[r²SCAN] AcFeGe2 (Cmcm, orthorhombic): density = 8.13 g cm⁻³, cohesive energy (E_coh) = 4.48 eV per atom, electronic DOS g(E_F) = 0.242 per eV per atom
[r²SCAN] Zr3Ti3Cr6Ge5Si (P-62m): density = 6.55 g cm⁻³, energy relative to competing phases = 66 meV atom⁻¹, cohesive energy (E_coh) = 4.74 eV per atom, electronic DOS g(E_F) = 0.45 per eV per atom
[r²SCAN+rVV10] Zn3In2N4 (P6_3/mmc, hexagonal): density = 6.65 g cm⁻³, energy relative to competing phases = 65 meV atom⁻¹, cohesive energy (E_coh) = 3.32 eV per atom, electronic DOS g(E_F) = 0.00 per eV per atom
[r²SCAN] Sc3VCr2CH (Fd-3m): density = 4.18 g cm⁻³, energy relative to competing phases = 226 meV atom⁻¹, cohesive energy (E_coh) = 4.34 eV per atom, electronic DOS g(E_F) = 0.25 per eV per atom